Computed values

Crystal & Symmetry & System & Theory & Remark & Result \\
\hline
monoclinic InMg6Ba2 & C2/m & Sr_{Ba} center, 1-in-8 replacement & rev-vdW-DF2 & - & density of states within about 0.4 eV of the Fermi level 0.633 states/eV per atom \\
1T-NbSe2 & - & Ni_{Nb} center, with 11.1% nickel & GFN1-xTB (tight binding) & doubtful: it relaxed to a cell whose proportions differ from the given one's by over 8% & density of states within about 0.4 eV of the Fermi level 0.946 states/eV per atom \\
monoclinic Hf4O & C2/c & - & BEEF-vdW & - & density of states within about 0.4 eV of the Fermi level 0.607 states/eV per atom \\
hexagonal VMo3S6Se2 & P-6m2 & Bi_{Mo} center (site 2 of 2), 1-in-9 replacement & rVV10 & doubtful: the moment doesn't fit the electron count, so bands are partly filled on this k-mesh & density of states within about 0.4 eV of the Fermi level 0.214 states/eV per atom; spin polarisation near the Fermi level -11.62 %; net spin moment of the cell 2.891 μB; largest spin moment on one atom 0.931 μB \\
hexagonal close-packed Al & - & - & DFT-r2SCAN & - & density of states within about 0.4 eV of the Fermi level 0.404 states/eV per atom \\
trigonal In3NiRh2 & P-3m1 & - & DFT-PBEsol & - & density of states within about 0.4 eV of the Fermi level 0.551 states/eV per atom \\
hexagonal SnInAu & P6_3mc & Li_{Au} center, 1-in-8 replacement & DFT-HSE06 & - & density of states within about 0.4 eV of the Fermi level 0.349 states/eV per atom \\
MnCo2Ge & Fm-3m & As substituting for Co, 25% As & DFT-PBEsol & - & density of states within about 0.4 eV of the Fermi level 0.919 states/eV per atom; spin polarisation near the Fermi level -26.86 %; net spin moment of the cell 7.774 μB; largest spin moment on one atom 2.845 μB \\